First-principles data

formula  system  theory  remark  result
Si(110), with one H on each top Si atom  etch step Cl(g) → Cl (on the site's own Si), with the surface's Si-Si parted (the first reaction of Cl• near the Si-Si chain bond of (*Si)(*SiH)2SiCl), 1.25 nm² cell  HSE06-D3(BJ)//r²SCAN+rVV10 with a ωB97M-V cluster correction  not checked against measurements; without the halogen atom's spin-orbit coupling  reaction energy with the separated reactants as the zero of energy -1.67 eV
InP:Ca (F-43m, N_Ca = 6.1×10²⁰ cm⁻³, 3.12% of In sites)  non-SOC calculation, ordered array of charge-neutral dopants, undoped r2SCAN+rVV10 cell parameters  HSE06 on r²SCAN geometries  not checked against measurements  dopant scattering strength for holes 0.23 eV from the band edge at scattering vector 0.53 Å⁻¹, as rms matrix element times cell volume 43 eV Å³
SiO2-covered 4H-SiC(11-20)  C atom (bonded to 3 Si at 1.79 to 1.80 Å; 2.1 Å from the defect's centre; 3.6 Å into the 4H-SiC from the interface) at a Si vacancy (charge -2; spin moment 2 μB; 5.3 Å into the 4H-SiC from the interface) in a stack  HSE06 ΔSCF  atoms' shifts narrowly missed their lab check; one small model of the interface; the mean of any spin-split line  C 1s BE shift (reference: mean peak position inside defect-free 4H-SiC) -2.55 eV
gaseous Y(OH)(OEt)2⁻  doublet, anion of: diethoxo(hydroxo)yttrium  ωB97X-D3(BJ)  -  Hirshfeld charge on Y 0.22 e; charge on the hydroxy group from Hirshfeld population analysis -0.38 e; Hirshfeld q(OEt) per ligand -0.42 e; Y Hirshfeld spin population 0.94; integrated spin density on the OH ligand (Hirshfeld partitioning) 0.01; Hirshfeld spin population on each ethoxo ligand 0.02